Compound & Space group & Functional & Remark & Enthalpy of formation [eV atom⁻¹] \\
\hline
GeN$_{2}$Zr & P4/mmm & GGA-PBE & doubtful: it includes the strain energy of another functional's geometry & -0.50 \\